Computed values

According to DFT-LDA, Cd-substituted ZnO in the layered hexagonal phase, kept flat, with Cd at 8.33% cation-site occupancy (in-plane lattice fixed to that of wurtzite (0001) at +3% biaxial strain, one Zn<sub>44</sub>Cd<sub>4</sub>O<sub>48</sub> special quasirandom structure) (remark: not checked against measurements) has an energy difference from the wurtzite film, E − E<sub>film</sub>(wurtzite) of 120.9 meV per formula unit.